Calculated properties

PBEsol gives the band of the O-H stretch of weakly hydrogen-bonded OH bonded to Si (the higher in wavenumber of 2 such; 2 modes per cell) at the reacting site before the step O-HfCl3* + glycol → O-HfCl2(OCH2CH2OH)* + HCl (earlier: HfCl4 binds at O-H and loses Cl as HCl) on α-cristobalite SiO2(101) surface with 4.9 single silanol groups per nm² (simulation cell of 1.6 nm²) (remark: not checked against measurements; rough, from few k-points) an in-plane infrared intensity I_x + I_y per cell of 640 km/mol.